At the PBEsol ΔSCF on r2SCAN+rVV10 geometries level, a surface Cu atom (bonded to 9 Cu, and to I of the adsorbate; level with the adsorbate-free surface's top heavy atom; one of 2 alike) beside intact adsorbed EtI on pristine Cu(111) (coverage 1.14 per nm²) (remark: its lab check passed, but had no case like this) shows a Cu 2p3/2 core-level binding energy relative to E$_{F}$ (calibrated against one experimental peak) of 932.70 eV and a Cu 2p3/2 core-level shift with respect to the substrate line of -0.11 eV.